Calculated properties

Compound, System, Theory, Remark, Result
Ru(0001) slab with an ordered (2×2) overlayer of O adatoms in threefold hcp positions (¼ monolayer), "surface Ru atom (bonded to 9 Ru, and to O of the adsorbate; 1.2 Å below the adsorbate-free surface's top heavy atom) beside the adsorbed product of the step MeOH → OMe* + H* (MeOH dissociates at a bond to H), 0.99 nm⁻² coverage", PBEsol ΔSCF on r2SCAN+rVV10 geometries, the product may have lower forms, "Ru 3d5/2 binding energy (referenced to the Fermi level, calibrated to one measured line) 279.72 eV; E_B(Ru 3d5/2) − E_B(substrate Ru 3d5/2) -0.27 eV"
bare (110) face of RuAl, "surface Ru atom (bonded to 6 Al and 4 Ru, and to Ru of the adsorbate; 0.1 Å above the adsorbate-free surface's top heavy atom) beside intact adsorbed RuCp2, 1.00 nm⁻² coverage", PBEsol ΔSCF on r2SCAN+rVV10 geometries, "its lab check passed, but had no case like this; partly dissociated, with a bond stretched by over 18%; its calibration, in a metal, may not carry over; at best metastable, as a reacted form is lower", "Ru 3d5/2 binding energy (referenced to the Fermi level, calibrated to one measured line) 278.58 eV"